Simulation summary

Calculations on bis(cyclopentadienyl)dimethylhafnium adsorbed on (0001) surface of β-Si₃N₄ with 6.0 OH and 6.0 NH groups per square nanometre (surface cell area 1.50 nm²) with transition-state theory on ωB97M-V//r²SCAN+rVV10 (remark: not checked against measurements; the slab has a lower form) yield an activation energy for molecular desorption from the Arrhenius equation at 250 °C of 0.65 eV, a log10 of the first-order rate constant for molecular desorption in s⁻¹ at 150 °C of 9.8, a log10 of the first-order rate constant for molecular desorption in s⁻¹ at 250 °C of 11.3, a log10 of the first-order rate constant for molecular desorption in s⁻¹ at 350 °C of 12.3 and a log10 of the first-order rate constant for molecular desorption in s⁻¹ at 450 °C of 13.0.
Calculations on bis(ethylcyclopentadienyl)ruthenium adsorbed on a full inhibitor layer of (dimethylamino)trimethylsilane (bound by SiMe3(NMe2) + H* → SiC3H9* + C2H7N; 2.5 per nm²) on a-HfO₂ with an OH site density of 6.7 sites/nm² (surface cell area 1.19 nm²) with transition-state theory on optB88-vdW//r²SCAN+rVV10 (remark: not checked against measurements; one patch of a glass that a learned potential made; with estimated vibrations) yield an activation energy for molecular desorption from the Arrhenius equation at 250 °C of 1.05 eV, a log10 of the first-order rate constant for molecular desorption in s⁻¹ at 150 °C of 5.7, a log10 of the first-order rate constant for molecular desorption in s⁻¹ at 250 °C of 8.1 and a log10 of the first-order rate constant for molecular desorption in s⁻¹ at 350 °C of 9.7.
Calculations on MoO2Cl2 adsorbed on a full inhibitor layer of aniline (bound by aniline + OH* → C6H6N* + H2O; 3.4 per nm²) on amorphous SiO2 with 4.1 OH per nm² (1.45 nm² cell) with transition-state theory on HSE06-D3(BJ)//r²SCAN+rVV10 (remark: not checked against measurements; one patch of a glass that a learned potential made; the slab has a lower form; with estimated vibrations) yield an activation energy for molecular desorption from the Arrhenius equation at 400 °C of 0.55 eV, a log10 of the first-order rate constant for molecular desorption in s⁻¹ at 250 °C of 11.1, a log10 of the first-order rate constant for molecular desorption in s⁻¹ at 400 °C of 12.3 and a log10 of the first-order rate constant for molecular desorption in s⁻¹ at 550 °C of 13.0.
With transition-state theory on optB88-vdW//r²SCAN+rVV10, we obtain for diethyl sulfide adsorbed on clean W(110) (surface cell area 1.13 nm²) (remark: not checked against measurements) an activation energy for molecular desorption from the Arrhenius equation at 250 °C of 2.03 eV, a log10 of the first-order rate constant for molecular desorption in s⁻¹ at 150 °C of -6.8, a log10 of the first-order rate constant for molecular desorption in s⁻¹ at 250 °C of -2.1, a log10 of the first-order rate constant for molecular desorption in s⁻¹ at 350 °C of 1.0 and a log10 of the first-order rate constant for molecular desorption in s⁻¹ at 450 °C of 3.2.
Calculations on thiophene adsorbed on amorphous Al2O3 with 7.2 OH per nm² (1.11 nm² cell) with transition-state theory on ωB97M-V//r²SCAN+rVV10 (remark: not checked against measurements; includes a surface proton's move; one patch of a glass that a learned potential made; the slab has a lower form) yield an activation energy for molecular desorption from the Arrhenius equation at 250 °C of 0.64 eV, a log10 of the first-order rate constant for molecular desorption in s⁻¹ at 150 °C of 8.3, a log10 of the first-order rate constant for molecular desorption in s⁻¹ at 250 °C of 9.8, a log10 of the first-order rate constant for molecular desorption in s⁻¹ at 350 °C of 10.7 and a log10 of the first-order rate constant for molecular desorption in s⁻¹ at 450 °C of 11.4.
With transition-state theory on optB88-vdW//r²SCAN+rVV10, we obtain for tetrakis(dimethylamido)hafnium adsorbed on a full inhibitor layer of pyrrole (bound by pyrrole → C4H4N* + ½ H2; 4.0 per nm²), less one molecule per cell, on clean Cu(111) (surface cell area 1.48 nm²) (remark: not checked against measurements; the inhibitors move aside, over an unknown barrier; with estimated vibrations) an activation energy for molecular desorption from the Arrhenius equation at 250 °C of 1.25 eV, a log10 of the first-order rate constant for molecular desorption in s⁻¹ at 150 °C of 7.4, a log10 of the first-order rate constant for molecular desorption in s⁻¹ at 250 °C of 10.3 and a log10 of the first-order rate constant for molecular desorption in s⁻¹ at 350 °C of 12.2.
With transition-state theory on optB88-vdW//r²SCAN+rVV10, we obtain for MoOCl4 adsorbed on a full inhibitor layer of (dimethylamino)trimethylsilane (bound by SiMe3(NMe2) → SiC5H14N* + ½ H2; 2.0 per nm²) on clean Mo(110) (surface cell area 1.54 nm²) (remark: not checked against measurements; the inhibitors move aside, over an unknown barrier; with estimated vibrations) an activation energy for molecular desorption from the Arrhenius equation at 400 °C of 2.95 eV, a log10 of the first-order rate constant for molecular desorption in s⁻¹ at 250 °C of -10.9, a log10 of the first-order rate constant for molecular desorption in s⁻¹ at 400 °C of -4.6 and a log10 of the first-order rate constant for molecular desorption in s⁻¹ at 550 °C of -0.5.
With transition-state theory on r²SCAN+rVV10, we obtain for RuO4 adsorbed on clean Ru(0001) (surface cell area 1.01 nm²) (remark: a lower, reacted state exists) an activation energy for molecular desorption from the Arrhenius equation at 250 °C of 4.70 eV, a log10(ν_des / s⁻¹) for desorption of the intact molecule at 250 °C of 16.8, a log10 of the first-order rate constant for molecular desorption in s⁻¹ at 150 °C of -39.2, a log10 of the first-order rate constant for molecular desorption in s⁻¹ at 250 °C of -28.5, a log10 of the first-order rate constant for molecular desorption in s⁻¹ at 350 °C of -21.2 and a log10 of the first-order rate constant for molecular desorption in s⁻¹ at 450 °C of -16.0.
Calculations on tricarbonyl(trimethylenemethane)ruthenium adsorbed on a full inhibitor layer of trichloro(propyl)silane (bound by Si(nPr)Cl3 → SiC3H7Cl2* + Cl*; 1.7 per nm²) on bare TiN(100) surface (surface cell area 1.78 nm²) with transition-state theory on rev-vdW-DF2//r²SCAN+rVV10 (remark: not checked against measurements; with estimated vibrations) yield an activation energy for molecular desorption from the Arrhenius equation at 250 °C of 0.90 eV, a log10 of the first-order rate constant for molecular desorption in s⁻¹ at 150 °C of 8.6, a log10 of the first-order rate constant for molecular desorption in s⁻¹ at 250 °C of 10.6 and a log10 of the first-order rate constant for molecular desorption in s⁻¹ at 350 °C of 12.0.
With transition-state theory on HSE06-D3(BJ)//r²SCAN+rVV10, we obtain for tricarbonyl(trimethylenemethane)ruthenium adsorbed on a full inhibitor layer of ethanol (bound by EtOH + OH* → C2H5O* + H2O; 4.1 per nm²), less one molecule per cell, on a-TiO₂ with an OH site density of 4.1 sites/nm² (surface cell area 1.46 nm²) (remark: not checked against measurements; one patch of a glass that a learned potential made; with estimated vibrations) an activation energy for molecular desorption from the Arrhenius equation at 250 °C of 0.63 eV, a log10 of the first-order rate constant for molecular desorption in s⁻¹ at 150 °C of 10.0, a log10 of the first-order rate constant for molecular desorption in s⁻¹ at 250 °C of 11.4 and a log10 of the first-order rate constant for molecular desorption in s⁻¹ at 350 °C of 12.4.